According to DFT (r2SCAN), Ca4P2Se [No. 62] has a density of 2.62 g/cm³, an energy above competing phases of 41 meV/atom and a cohesive energy of 4.09 eV/atom.